DFT results

Crystal & Symmetry & System & Functional & Remark & Bulk resistivity at room temperature [μΩ cm] & observed \\
\hline
NTiV2 & P4/nmm, tetragonal & - & GGA-PBEsol & - & 34 & - \\
bcc metallic lithium & - & - & r²SCAN & - & 10 & resistivity = 8.55 μΩ cm (bcc, 273 K) \\
B8ScV3 & P6/mmm, hexagonal & - & GGA-PBEsol & - & 12 & - \\
AlCu2Nb & P4mm, tetragonal & - & r²SCAN & - & 11 & - \\
Ba2NbO6Zr & Fm-3m, cubic & at 2 GPa & GGA-PBEsol & - & 14 & - \\
rock-salt tantalum monocarbide & Fm-3m, cubic & (110)-plane biaxial strain: -0.8% & r²SCAN & doubtful & 19 & unstrained TaC (fcc, Fm-3m): resistivity = 30 μΩ cm (pyrolytic deposit) \\
Nb5Ta & Cmmm, orthorhombic & - & r²SCAN & - & 23 & - \\
B1 hafnium monocarbide & - & uniaxial [110] strain of +1.5%, laterally clamped & r²SCAN & - & 14 & unstrained HfC (rock salt, Fm-3m): resistivity = 45 μΩ cm \\
Si3W2Zn & P4mm, tetragonal & - & GGA-PBEsol & - & 89 & - \\
P4ReTaW2 & P-6m2, hexagonal & - & GGA-PBEsol & - & 30 & - \\
Cu4KS3 & P4/mmm, tetragonal & - & GGA-PBEsol & - & 63 & resistivity = 244 μΩ cm (polycrystal, 298 K, conductivity, pressed pellet) \\
GaPd7 & Fm-3m, cubic & keeping the Pd7Sn lattice & r²SCAN & - & 32 & - \\
CTaTi & I41md, tetragonal & - & r²SCAN & - & 30 & - \\
Ta2Zr2CN & P3m1 & - & GGA-PBEsol & - & 71 & - \\
titanium trialuminide & Pmmm, orthorhombic & - & GGA-PBEsol & - & 22 & TiAl3 (phase not stated): resistivity = 16.5 μΩ cm (fused sample) \\
CN2Ta3 & Ima2, orthorhombic & - & r²SCAN & - & 33 & - \\
AgAlY & P-62m, hexagonal & keeping the YCuAl lattice & r²SCAN & - & 24 & - \\
AuC2Hf4P & P-6m2, hexagonal & - & GGA-PBEsol & - & 33 & - \\
Al2LiTi3 & Cmmm, orthorhombic & keeping the Ti3ZnAl2 lattice & r²SCAN & - & 33 & - \\
fluorite-type cobalt disilicide & - & uniaxial [111] strain of -3%, laterally clamped & GGA-PBEsol & - & 9 & unstrained CoSi2 (fluorite, Fm-3m): resistivity = 15 μΩ cm (298 K, approximate) \\
AlPtSi & P4/nmm, tetragonal & - & r²SCAN & - & 12 & - \\
Nb5V2 & R-3m, rhombohedral & - & GGA-PBEsol & - & 35 & - \\
ordered W0.25Mo0.75 & P4/nmm, tetragonal & - & GGA-PBEsol & - & 6 & - \\
AlGa2Ta & I-4m2, tetragonal & - & r²SCAN & doubtful & 27 & - \\
TiAuZn2 & P4/mmm & - & GGA-PBEsol & - & 25 & - \\
Ti2AuC & P63/mmc & - & r²SCAN & - & 53 & - \\
Cu2NiPt & I-4m2, tetragonal & - & GGA-PBEsol & - & 10 & - \\
C2Hf2Zr & R-3m, rhombohedral & - & GGA-PBEsol & - & 20 & - \\
Au4Li & I4/mmm & - & GGA-PBEsol & - & 4 & - \\
AgLaY & Cmcm, orthorhombic & keeping the MgLaY lattice & GGA-PBEsol & - & 96 & - \\
Ni2P2Sr & I4/mmm, tetragonal & - & r²SCAN & - & 31 & - \\
GePdY2 & Amm2, orthorhombic & - & GGA-PBEsol & - & 47 & - \\